Calculated properties

We ran PBEsol on the band of the Hf-O stretch of OH bonded to Hf (the lower in wavenumber of 2 such; one mode per cell) at the reacting site after the step O-HfCl2(OH)* + H2O → O-HfCl(OH)2* + HCl (earlier: HfCl4 binds at O-H and loses Cl as HCl, then H2O replaces the grafted group's Cl with OH, releasing HCl) on OH-terminated α-cristobalite SiO$_{2}$(101) with 4.9 single Si-OH groups per nm² (simulation cell of 1.6 nm²) (remark: the product may have lower forms) and found that its d$_{avg}$ of the bonds involved in the stretching mode is 2.017 Å.